Simulation summary

Q: What does r²SCAN+rVV10 give for C9H10N4O3 (space group P-1)?
A: The C 2p orbital occupancy per atom is 2.4, the VBM-referenced center of mass of the occupied C 2p partial DOS is -5.53 eV, the H 1s orbital occupancy per atom is 0.6, the VBM-referenced center of mass of the occupied H 1s partial DOS is -5.45 eV, the O 2p orbital occupancy per atom is 4.3 and the VBM-referenced center of mass of the occupied O 2p partial DOS is -4.09 eV.

Q: What does r²SCAN give for MnNi4 (space group I4/m)?
A: The Mn 3d orbital occupancy per atom is 5.7, the occupied Mn 3d band centre relative to E_F is -2.67 eV, the Ni 3d orbital occupancy per atom is 8.8 and the occupied Ni 3d band centre relative to E_F is -2.28 eV.